[DFT-HSE06] MgMn4S3Se2 [R3m] (remark: not the ground state): V/N = 24 Å³/atom
[DFT (LDA)] SnGe12C3 [Pm]: V/N = 18 Å³/atom
[DFT-HSE06] intermetallic FeRh4AuGa2 [P4/mmm], (001) plane strained biaxially by -1.5%: calculated band gap = 0.0 eV
[OFR2] Ti4CrMoNi2 [P4/mmm]: formation enthalpy = -0.2 eV/atom
[DFT-r2SCAN] intermetallic La2Y3PdPt [P-1], +1.5% (001) biaxial strain, out-of-plane dimension fixed: density of states within about 0.4 eV of the Fermi energy = 1.170 states/eV per atom, strain energy Es = 4.433 meV/atom, average of the two in-plane principal stresses (tension taken as positive) = 1.583 GPa
[DFT (LDA)] LaFCl2 [R3m], +0.5% uniaxial strain along [1-100]: calculated minimum direct energy gap = 4.160 eV
[PBEsol+DMFT] Mn2IrCo2PdAl2 [P4mm]: calculated band gap = 0.0 eV
[DFT-r2SCAN] Hf2V6SiGe3 [C2], lattice fixed to that of Hf2Ta6SiGe3: mean nearest-neighbour distance = 2.586 Å, mean distance between the vanadium site and the 15 closest atoms = 3.085 Å
[rev-vdW-DF2] PSeCl [P21/m]: mean distance between the phosphorus site and the 6 closest atoms = 2.603 Å
[DFT-HSE06] Au2SiSe3 [Cmc2_1] (remark: doubtful: it relaxed to a cell whose proportions differ from the given one's by over 8%): calculated minimum direct energy gap = 2.673 eV, directionally averaged hole effective mass (harmonic mean) = 1.121 m_e
[LAK] NaAgCdSeS [P3m1], +1.5% uniaxial strain along [1-100]: calculated minimum direct energy gap = 0.403 eV
[DFT-PBEsol] cobalt platinum germanide (CoPt7Ge4) [Pm], (001) plane strained biaxially by +1%: density of states within about 0.4 eV of the Fermi energy = 0.391 states/eV per atom, strain energy Es = 1.613 meV/atom, average of the two in-plane principal stresses (tension taken as positive) = 1.865 GPa
[PET-OMAD-S (machine-learned potential)] SiSn [P6_3mc], (0001) plane strained biaxially by +1%: strain energy Es = 1.962 meV/atom, average of the two in-plane principal stresses (tension taken as positive) = 1.170 GPa
[DFT-r2SCAN] intermetallic BaAuSn3 [I4mm], (001) plane strained biaxially by -1%: strain perpendicular to the (001) plane = 1.067 %
[DFT-PBEsol] Sr4Ga6O12S [I-43m], (001) plane strained biaxially by +2.25%: electron effective mass = 0.40 m_e
[mBEEF] VPt2SSe5 [P3m1], nonmagnetic calculation: density of states within about 0.4 eV of the Fermi energy = 0.467 states/eV per atom
[HSE06+D3] zirconium titanium tin selenide (Zr2TiSn2Se10) [P3m1]: calculated band gap = 0.9 eV
[DFT-PBEsol] magnesium scandium silicide (MgScSi6) [P4/mmm], lattice fixed to that of MgScGa6: density of states within about 0.2 eV of the Fermi energy = 0.366 states/eV per atom
[DFT (LDA)] hexagonal Sb2Te [P-3m1], -3% uniaxial strain along [11-20]: calculated band gap = 0.0 eV
[SOGGA11] intermetallic Zr2FeIn3 [P6_3/mmc], lattice fixed to that of Zr2FeAl3: density of states within about 0.4 eV of the Fermi energy = 0.864 states/eV per atom, spin polarization ratio near the Fermi energy = 4.42 %
[MS2] SbI3Cl8 [P-1]: electron effective mass = 2.13 m_e
[DFT-PBEsol] intermetallic TaW2Cu [Fm-3m]: formation enthalpy = 0.4 eV/atom
[DFT-HSE06] chromium selenide (Cr7Se8) [C2/m]: largest on-site spin moment = 3.716 μB
[MACE-MPA-0 (machine-learned potential)] PbHg2ZnTe4 [I-4] (remark: without LO-TO splitting): maximum zone-center phonon frequency (no LO-TO splitting) = 138 1/cm
[DFT-r2SCAN] HfSiC2 [P-4m2] (remark: without LO-TO splitting): maximum zone-center phonon frequency (no LO-TO splitting) = 763 1/cm
[DFT-PBEsol] intermetallic Hf5FeZn4 [P4/mmm] (remark: without LO-TO splitting): maximum zone-center phonon frequency (no LO-TO splitting) = 197 1/cm
[DFT-HSE06] BaMgAg2P2O8 [P-3]: calculated minimum direct energy gap = 5.030 eV
[r²SCAN+rVV10] Ge2H12B2N2 [P2_1/c], at a pressure of 1 GPa: calculated band gap = 3.9 eV
[DFT-r2SCAN] cobalt ruthenium nickel silicide (Co3RuNi4Si4) [Pm]: V/N = 11 Å³/atom
[DFT-HSE06] epsilon-Au3In: density of states within about 0.2 eV of the Fermi energy = 0.225 states/eV per atom
[BEEF-vdW] intermetallic Zr4PtCu [I422], (100) plane strained biaxially by +2%: V/N = 20 Å³/atom
[DFT-r2SCAN] Mn4PtPdNi2 [Cmmm], at 10 GPa: magnetic moment per atom = 2.0 Bohr magnetons per atom